First-principles data

the gas-phase dissociative ionization e⁻ + SiH3(nPr) → SiH3⁺ + nPr + 2 e⁻ was studied in PBE0-D3(BJ)//ωB97X-D3(BJ) (remark: not checked against measurements), where its reaction threshold energy from thermochemistry at 0 K equals 11.67 eV.
Si–N bond cleavage in Si(NH₂)F₂-NHSiH₃ (silicon nitride cluster model) via acid hydrolysis with aqueous H₃O⁺ (3 additional explicit water molecules, 1 M etchant, associative pathway, not the lowest path found) was studied in ωB97M-V/C-PCM//B3LYP-D4 (remark: this method missed its lab check; ωB97M-V's Si-N barriers are far below those from measured etch rates), where its Gibbs free energy of activation ΔG‡ at 25 °C for the greatest climb from the reactants or any previously reached minimum equals 53.7 kJ mol⁻¹.
Within rev-vdW-DF2, an ordered monolayer of the phosphonic acid C6H7O3P (R-PO(OH)2 → RPO3H* + ½ H2, R = phenyl) on pristine (110) facet of Mo (remark: this kind of calculation missed its lab check) is found to have a molecular areal density of lowest energy per molecule (candidates 3.58, 4.09 and 4.77) of 4.77 molecules/nm².
Within r²SCAN ΔSCF on r²SCAN+rVV10 geometries, a Hf atom (in C2H6HfN; bonded to N, and to 4 O of the surface) of the adsorbed product of the step O-H* + (O)2Hf(NMe2)2* → (O)3Hf(NMe2)* + HNMe2 (earlier: Hf(NMe2)4 binds at O-H and loses NMe2 as HNMe2, then the grafted group loses NMe2 as HNMe2 to another O-H) on hydroxylated monoclinic HfO₂ (1̄11) facet with 2.3 terminal OH and 2.3 μ-OH groups per nm² (surface concentration Γ = 0.76 nm⁻²) (remark: not checked against measurements; the product may have lower forms; less sure for a transition metal in a compound) is found to have a shift of the Hf 4f7/2 core-electron binding energy (CEBE) from that of Hf bonded to 4 N in an isolated Hf(NMe2)4 molecule of 0.03 eV, an initial-state part of the Hf 4f7/2 shift (relative to Hf bonded to 4 N in gaseous Hf(NMe2)4) of 0.72 eV and a final-state (screening) part of the Hf 4f7/2 shift (relative to Hf bonded to 4 N in gaseous Hf(NMe2)4) of -0.69 eV.